compound & system & method & remark & result \\
\hline
Ga-Zn-O in the amorphous phase (Ga:Zn at. ratio 1:1) & hydroxyl's O at an O vacancy holding two H (charge +2) & r2SCAN ΔSCF & a learned potential made the glass; some sites include a lasting rearrangement of the glass & 1σ spread of the O 1s core-level binding-energy shift over 8 sites 0.28 eV \\
amorphous oxide with a metal composition of In:Ga:Zn = 2:3:1 & hydroxyl's O at an O vacancy holding two H (charge +2) & HSE06 ΔSCF on r2SCAN geometries & a learned potential made the glass; some sites include a lasting rearrangement of the glass & 1σ spread of the O 1s core-level binding-energy shift over 8 sites 0.35 eV \\
amorphous InGaZnO4 of low density (5.53 g/cm³) & O atom (of those within 4 Å) whose 1s level changes most at interstitial H (charge -1) & r2SCAN ΔSCF & not checked against measurements; a learned potential made the glass; some sites include a lasting rearrangement of the glass; most sites probably have a lower form & 1σ spread of the O 1s core-level binding-energy shift over 32 sites 0.33 eV \\
In-Zn-O in the amorphous phase (In:Zn at. ratio 2:1) & O atom (of those within 4 Å) whose 1s level changes most at an O vacancy holding one H (charge +1) & r2SCAN ΔSCF & not checked against measurements; a learned potential made the glass; some sites aren't minima in HSE06; some sites include a lasting rearrangement of the glass & 1σ spread of the O 1s core-level binding-energy shift over 24 sites 0.36 eV \\
In-Ga-O in the amorphous phase (In:Ga at. ratio 3:1) & O atom (of those within 4 Å) whose 1s level changes most at an O vacancy holding one H (charge +1) & r2SCAN ΔSCF & not checked against measurements; a learned potential made the glass; some sites aren't minima in HSE06; some sites include a lasting rearrangement of the glass & 1σ spread of the O 1s core-level binding-energy shift over 24 sites 0.36 eV \\
In-Ga-O in the amorphous phase (In:Ga at. ratio 1:1) & O atom (of those within 4 Å) whose 1s level changes most at interstitial H (charge -1) & r2SCAN ΔSCF & not checked against measurements; a learned potential made the glass; some sites include a lasting rearrangement of the glass; most sites probably have a lower form & 1σ spread of the O 1s core-level binding-energy shift over 32 sites 0.38 eV \\
amorphous oxide with a metal composition of In:Ga:Zn = 4:2:3 & O atom (of those within 4 Å) whose 1s level changes most at an O vacancy (charge +2) & r2SCAN ΔSCF & not checked against measurements; a learned potential made the glass; some sites aren't minima in HSE06; some sites include a lasting rearrangement of the glass & 1σ spread of the O 1s core-level binding-energy shift over 24 sites 0.56 eV \\
In-Ga-O in the amorphous phase (In:Ga at. ratio 1:2) & hydroxyl's O at an O vacancy holding two H (charge +2) & HSE06 ΔSCF on r2SCAN geometries & a learned potential made the glass; some sites aren't minima in HSE06; some sites include a lasting rearrangement of the glass & 1σ spread of the O 1s core-level binding-energy shift over 8 sites 0.43 eV \\